Calculated properties

Ga4Sb3P (P-43m)
functional: PET-MAD-S 1.6 (machine-learned potential)
highest zone-centre vibration of the computed cell: 301.1 cm⁻¹
energy of mixing from GaSb and GaP in the F-43m structure: 51.67 meV/atom

Si2SnGe (P31m)
functional: LDA
highest zone-centre vibration of the computed cell: 459.2 cm⁻¹
energy of mixing from SiGe and SiSn in the P-6m2 structure: 12.61 meV/atom